Computed values

vanadium-gallium (space group Cmmm) was studied in PBE, where its formation enthalpy equals -0.08 eV atom⁻¹.
IrPtO₄ (space group Cmmm) was studied in LAK, where its density of states within about 0.2 eV of the Fermi energy equals 0.606 states/eV per atom.